Calculated properties

Within r2SCAN, Re2NbZr [Fm-3m, no. 225] is found to have a net spin moment of 0.00 μB per atom.